First-principles data

Q: What does harmonic transition-state theory on r²SCAN+rVV10//rev-vdW-DF2 give for the dissociation of adsorbed Si3H8 to adsorbed SiH3SiH2SiH2 and H on Sc/Si-terminated ScSi(010) (unit cell with c < a < b) (remark: the same calculation in rev-vdW-DF2 missed its lab check on barriers; it probably has a faster way to split)?
A: The lg(k_fwd/s⁻¹) at 200 °C is 12.3, the lg(k_fwd/s⁻¹) at 300 °C is 12.5, the lg(k_fwd/s⁻¹) at 400 °C is 12.7 and the log10 of the reactive uptake coefficient per gas-surface collision at T = 300 °C is 0.0.

Q: What does harmonic transition-state theory on rev-vdW-DF2 give for the dissociation of adsorbed CH3OH into adsorbed CH3O and H on CH2CHCH2-precovered Rh(111) (3.0 CH2CHCH2 per nm²) (A = 1.01 nm²) (remark: this method missed its lab check on clean surfaces' barriers)?
A: The lg(k_fwd/s⁻¹) at 200 °C is 6.4, the lg(k_fwd/s⁻¹) at 300 °C is 7.3, the lg(k_fwd/s⁻¹) at 400 °C is 7.9 and the base-10 logarithm of the per-site reverse rate constant in s⁻¹ at 300 °C and unit coverages is 6.9.

Q: What does harmonic transition-state theory on rev-vdW-DF2 give for the dissociation step *CH2CH → *CH2 + *CH on the (110) facet of CoAl terminated by both Al and Co (remark: this method missed its lab check on barriers)?
A: The lg(k_fwd/s⁻¹) at 200 °C is 0.7, the lg(k_fwd/s⁻¹) at 300 °C is 2.9, the lg(k_fwd/s⁻¹) at 400 °C is 4.5 and the base-10 logarithm of the per-site reverse rate constant in s⁻¹ at 300 °C and unit coverages is 2.6.

Task: estimate the harmonic transition-state theory on r²SCAN+rVV10//rev-vdW-DF2 result for the reaction Ru(CH2CHCH2)2(cod)* + H* → Ru(CH2CHCH2)(cod)* + CH3CHCH2* on Ru(0001) (cod: 1,5-cyclooctadiene) (remark: the same calculation in rev-vdW-DF2 missed its lab check on barriers).
Answer: 200 °C forward rate constant per site at unit coverages, log10(k/s⁻¹) 0.3, 300 °C forward rate constant per site at unit coverages, log10(k/s⁻¹) 2.7, 400 °C forward rate constant per site at unit coverages, log10(k/s⁻¹) 4.4 and base-10 logarithm of the per-site reverse rate constant in s⁻¹ at 300 °C and unit coverages -18.7

Task: estimate the harmonic transition-state theory on rev-vdW-DF2 result for the dissociation of Ta(N(CH3)2)(NH3)* into Ta(NH3)* and N(CH3)2* on N-terminated ε-TaN(10-11) (remark: this method missed its lab check on barriers).
Answer: lg(k_fwd/s⁻¹) at 200 °C 3.6, lg(k_fwd/s⁻¹) at 300 °C 5.2, lg(k_fwd/s⁻¹) at 400 °C 6.3 and base-10 logarithm of the per-site reverse rate constant in s⁻¹ at 300 °C and unit coverages 5.9

Q: What does harmonic transition-state theory on optB88-vdW//rev-vdW-DF2 give for the reaction ring-C6* → chain-C6* on Si-terminated NiSi2(111) (chain-C6: a chain of bare carbon atoms, ring-C6: a ring of bare carbon atoms) (remark: the same calculation in rev-vdW-DF2 missed its lab check on barriers; the surface itself rearranges)?
A: The lg(k_fwd/s⁻¹) at 200 °C is 6.8, the lg(k_fwd/s⁻¹) at 300 °C is 8.0, the lg(k_fwd/s⁻¹) at 400 °C is 8.8 and the log10 of the reverse rate constant in s⁻¹ at 300 °C is -7.4.

Q: What does harmonic transition-state theory on optB88-vdW//rev-vdW-DF2 give for splitting of chemisorbed CH3CH2CH3 into adsorbed CH3CH2CH2 and a hydrogen adatom on Si-terminated WSi2(112) with the tetragonal structure (remark: the same calculation in rev-vdW-DF2 missed its lab check on barriers)?
A: The lg(k_fwd/s⁻¹) at 200 °C is -3.2, the lg(k_fwd/s⁻¹) at 300 °C is -0.6, the lg(k_fwd/s⁻¹) at 400 °C is 1.2, the base-10 logarithm of the per-site reverse rate constant in s⁻¹ at 300 °C and unit coverages is -7.2 and the log10 of the reactive uptake coefficient per gas-surface collision at T = 300 °C is -12.4.

Task: estimate the harmonic transition-state theory on RPBE//rev-vdW-DF2 result for the reaction SiCl3I* → SiCl3* + I* on Si-terminated MnP-type RhSi(011) (axes b < a < c) (remark: only an estimate, as no saddle converged; the reactant is unbound in this method, so this means little).
Answer: lg(k_fwd/s⁻¹) at 200 °C 8.2, lg(k_fwd/s⁻¹) at 300 °C 9.0 and lg(k_fwd/s⁻¹) at 400 °C 9.6

Task: estimate the harmonic transition-state theory on rev-vdW-DF2 result for SiH3OC(CH3)(CHC(CH3)(O))(ads) → acac(ads) + SiH3(ads) on NiSi(111) (Ni/Si-terminated) (acac: acetylacetonate) (remark: this method missed its lab check on barriers; a lower, chelated state may have been missed).
Answer: lg(k_fwd/s⁻¹) at 200 °C 9.3, lg(k_fwd/s⁻¹) at 300 °C 9.8 and lg(k_fwd/s⁻¹) at 400 °C 10.1

Task: estimate the harmonic transition-state theory on optB88-vdW//rev-vdW-DF2 result for the reaction CH3CH(CH3)N* + O* → CH3C(CH3)N* + OH* on Cu(111) (remark: the same calculation in rev-vdW-DF2 missed its lab check on barriers).
Answer: 200 °C forward rate constant per site at unit coverages, log10(k/s⁻¹) 4.8, 300 °C forward rate constant per site at unit coverages, log10(k/s⁻¹) 6.3, 400 °C forward rate constant per site at unit coverages, log10(k/s⁻¹) 7.4 and base-10 logarithm of the per-site reverse rate constant in s⁻¹ at 300 °C and unit coverages -0.8

Q: What does harmonic transition-state theory on RPBE//rev-vdW-DF2 give for Al(N(CH3)2)2F* decomposition to Al(N(CH3)2)F* and N(CH3)2* on the Al-terminated (110) surface of Al3Ta?
A: The lg(k_fwd/s⁻¹) at 200 °C is 2.8, the lg(k_fwd/s⁻¹) at 300 °C is 4.6, the lg(k_fwd/s⁻¹) at 400 °C is 5.9, the base-10 logarithm of the per-site reverse rate constant in s⁻¹ at 300 °C and unit coverages is 6.2 and the log10 of the reactive uptake coefficient per gas-surface collision at T = 300 °C is -1.4.

Task: estimate the harmonic transition-state theory on RPBE//rev-vdW-DF2 result for the reaction Ir(CO)2* → Ir(CO)* + CO* on Si-terminated IrSi(011) (axes b < a < c) (remark: the barrier may be too low, as DFT didn't follow the whole path).
Answer: lg(k_fwd/s⁻¹) at 200 °C -0.5, lg(k_fwd/s⁻¹) at 300 °C 1.7, lg(k_fwd/s⁻¹) at 400 °C 3.2 and base-10 logarithm of the per-site reverse rate constant in s⁻¹ at 300 °C and unit coverages 6.8

Q: What does harmonic transition-state theory on optB88-vdW//rev-vdW-DF2 give for the reaction SiIN(C(CH3)(NCH3))(CH3)* → SiN(C(CH3)(NCH3))(CH3)* + I* on Ru/Si-terminated CsCl-type RuSi(110) (remark: the same calculation in rev-vdW-DF2 missed its lab check on barriers; the surface itself rearranges)?
A: The lg(k_fwd/s⁻¹) at 200 °C is 8.1, the lg(k_fwd/s⁻¹) at 300 °C is 8.9, the lg(k_fwd/s⁻¹) at 400 °C is 9.4 and the base-10 logarithm of the per-site reverse rate constant in s⁻¹ at 300 °C and unit coverages is 10.5.

Q: What does harmonic transition-state theory on RPBE//rev-vdW-DF2 give for the reaction MoO2Cl2* + AlH3* → AlH3Cl* + MoO2Cl* on Mo(110) (remark: only an estimate, as no saddle converged)?
A: The 200 °C forward rate constant per site at unit coverages, log10(k/s⁻¹) is -4.9, the 300 °C forward rate constant per site at unit coverages, log10(k/s⁻¹) is -2.0 and the 400 °C forward rate constant per site at unit coverages, log10(k/s⁻¹) is 0.1.

Q: What does harmonic transition-state theory on optB88-vdW//rev-vdW-DF2 give for CHCCHCHC* → CCHCHC* + CH* on Al-terminated γ-TiAl(110) (remark: the same calculation in rev-vdW-DF2 missed its lab check on barriers)?
A: The lg(k_fwd/s⁻¹) at 200 °C is 9.1, the lg(k_fwd/s⁻¹) at 300 °C is 9.9, the lg(k_fwd/s⁻¹) at 400 °C is 10.5 and the base-10 logarithm of the per-site reverse rate constant in s⁻¹ at 300 °C and unit coverages is 4.6.

Q: What does harmonic transition-state theory on optB88-vdW//rev-vdW-DF2 give for CH2C* -> CHC* + H* on PtSi(011) with Si termination, in the b < a < c setting (remark: the same calculation in rev-vdW-DF2 missed its lab check on barriers; the surface itself rearranges)?
A: The lg(k_fwd/s⁻¹) at 200 °C is 5.7, the lg(k_fwd/s⁻¹) at 300 °C is 7.1 and the lg(k_fwd/s⁻¹) at 400 °C is 8.0.

Q: What does harmonic transition-state theory on optB88-vdW//rev-vdW-DF2 give for the reaction Mo((CH3)3CNH)(NH)* → Mo((CH3)3CN)(NH)* + H* on Mo/N-terminated β-Mo2N(001) (remark: the same calculation in rev-vdW-DF2 missed its lab check on barriers; the barrier may be too low, as DFT didn't follow the whole path)?
A: The lg(k_fwd/s⁻¹) at 200 °C is 6.2, the lg(k_fwd/s⁻¹) at 300 °C is 7.4 and the lg(k_fwd/s⁻¹) at 400 °C is 8.3.

Task: estimate the harmonic transition-state theory on optB88-vdW//rev-vdW-DF2 result for the reaction SiIOCH3* → SiOCH3* + I* on Si-terminated NbSi2(10-12) (remark: the same calculation in rev-vdW-DF2 missed its lab check on barriers; the surface itself rearranges).
Answer: lg(k_fwd/s⁻¹) at 200 °C 12.0, lg(k_fwd/s⁻¹) at 300 °C 12.4 and lg(k_fwd/s⁻¹) at 400 °C 12.6

Task: estimate the harmonic transition-state theory on r²SCAN+rVV10//rev-vdW-DF2 result for the reaction SiO* → O* + Si* on Ni-terminated δ-Ni2Si(100) (axes b < a < c) (remark: the same calculation in rev-vdW-DF2 missed its lab check on barriers).
Answer: lg(k_fwd/s⁻¹) at 200 °C 5.0, lg(k_fwd/s⁻¹) at 300 °C 6.4, lg(k_fwd/s⁻¹) at 400 °C 7.4 and log10 of the reactive uptake coefficient per gas-surface collision at T = 300 °C 0.0

Q: What does harmonic transition-state theory on r²SCAN+rVV10//rev-vdW-DF2 give for CH2NH2(a) → CH2NH(a) + H(a) on the Al-terminated (110) face of Al3Ti (remark: the same calculation in rev-vdW-DF2 missed its lab check on barriers)?
A: The lg(k_fwd/s⁻¹) at 200 °C is 3.0, the lg(k_fwd/s⁻¹) at 300 °C is 4.7, the lg(k_fwd/s⁻¹) at 400 °C is 5.9 and the base-10 logarithm of the per-site reverse rate constant in s⁻¹ at 300 °C and unit coverages is 5.9.

Task: estimate the harmonic transition-state theory on r²SCAN+rVV10//rev-vdW-DF2 result for the elementary step WBr4* + * → WBr3* + Br* on W(110) (remark: the same calculation in rev-vdW-DF2 missed its lab check on barriers; the barrier may be too low, as DFT didn't follow the whole path; a reactant or product has no intact minimum).
Answer: lg(k_fwd/s⁻¹) at 200 °C 10.6, lg(k_fwd/s⁻¹) at 300 °C 10.9 and lg(k_fwd/s⁻¹) at 400 °C 11.2

Q: What does harmonic transition-state theory on r²SCAN+rVV10//rev-vdW-DF2 give for CCHCHCC* → CHCHCC* + C* on Al/Ir-terminated IrAl(110) (remark: the same calculation in rev-vdW-DF2 missed its lab check on barriers; the barrier may be too low, as DFT didn't follow the whole path)?
A: The lg(k_fwd/s⁻¹) at 200 °C is -5.7, the lg(k_fwd/s⁻¹) at 300 °C is -2.4, the lg(k_fwd/s⁻¹) at 400 °C is 0.0 and the base-10 logarithm of the per-site reverse rate constant in s⁻¹ at 300 °C and unit coverages is 3.5.

Task: estimate the harmonic transition-state theory on RPBE//rev-vdW-DF2 result for CF2C(O)CC(CF3)O(a) → CF3C(O)CCO(a) + CF2(a) on the iridium (211) surface.
Answer: lg(k_fwd/s⁻¹) at 200 °C 8.6, lg(k_fwd/s⁻¹) at 300 °C 9.5, lg(k_fwd/s⁻¹) at 400 °C 10.2 and base-10 logarithm of the per-site reverse rate constant in s⁻¹ at 300 °C and unit coverages 4.7

Q: What does harmonic transition-state theory on RPBE//rev-vdW-DF2 give for CH2CH* → C2H2* + H* on the Mo/Si-terminated (110) surface of tetragonal MoSi2?
A: The lg(k_fwd/s⁻¹) at 200 °C is 9.6, the lg(k_fwd/s⁻¹) at 300 °C is 10.2, the lg(k_fwd/s⁻¹) at 400 °C is 10.6 and the base-10 logarithm of the per-site reverse rate constant in s⁻¹ at 300 °C and unit coverages is 6.6.